CoZnTe₂ in R3̄m, No. 166 by r²SCAN (remark: doubtful: it includes the strain energy of another functional's geometry) → formation energy from the elements -0.02 eV per atom
TaVMoO₈ in P1, No. 1, ordered P1 structure with 100% unlike-atom pairs by LDA (remark: doubtful: it includes the strain energy of another functional's geometry) → formation energy from the elements -2.64 eV per atom
Fe2W in P63/mmc by GGA-PBEsol (remark: doubtful) → formation energy from the elements -0.09 eV per atom
ordered Ga₀.₇₅Al₀.₂₅P₀.₅Sb₀.₅ in Pmm2, No. 25 by PET-OMAD-S (machine-learned potential) → formation energy from the elements -0.22 eV per atom
Heusler LiAg2Sn in Fm-3m by r²SCAN → formation energy from the elements -0.21 eV per atom
FeCo₂Ni in P6̄m2, No. 187 by SevenNet-l3i5 (machine-learned potential) → formation energy from the elements 0.05 eV per atom
HfVSe₄ in P4/mmm, No. 123 by PET-OMat-S (machine-learned potential) → formation energy from the elements -0.64 eV per atom
ordered Cd₀.₇₅Zn₀.₂₅S₀.₅Se₀.₅ in Cm, No. 8 by MACE-MPA-0 (machine-learned potential) → formation energy from the elements -0.66 eV per atom